Calculated properties

Q: What does rev-vdW-DF2 give for the band of the bend of CH bonded to two C and Ru (mixed with the C-C stretch of CH bonded to two C and Ru; the 3rd highest in wavenumber of 6 such; 2 modes per cell) at the reacting site after the step Si-H* + RuCp2 → Si-Ru(C5H5)* + CpH on Si(100)-(2×1) with the dangling bond of each dimer atom saturated by H (simulation cell of 1.2 nm²) (remark: not checked against measurements; the product may have lower forms)?
A: The out-of-plane IR intensity per cell is 0.0 km/mol.

Q: What does rev-vdW-DF2 give for the band of the Si-F stretch of F bonded to Si (mixed with the motion of the slab's own bonds; 8 modes per cell) on α-cristobalite SiO2(101) with 4.9 F per nm² (1.6 nm² cell) (remark: not checked against measurements)?
A: The out-of-plane IR intensity per cell is 540 km/mol.